Calculated properties

DFT (r2SCAN) run on glassy InGaZnO4, Zn atom (bonded to 3 O; to 4 O without the defect; 1.99 Å from the defect) at an O vacancy (charge 0; the missing O was bonded to 2 Ga and 1 Zn; nearest metals Ga at 1.6 Å, Ga at 1.6 Å, Zn at 2.0 Å, Zn at 3.8 Å and In at 3.8 Å) (remark: such values missed their lab check; a learned potential made the glass) finished: ⁶⁷Zn quadrupolar coupling constant C_Q = -36.9 MHz, asymmetry ηQ of the quadrupole coupling tensor = 0.40